First-principles data

formula, space group, functional, density of states within about 0.4 eV of the Fermi level [states/eV per atom]
Ti2MoC2Si, P-6m2, MS-B86bl, 0.422